crystal & space group & system & method & average Poisson strain [%] \\
\hline
PdMnTe2 & P-3m1, trigonal & uniaxial strain ε = -1.5% along [0001] & DFT-PBEsol & 0.620 \\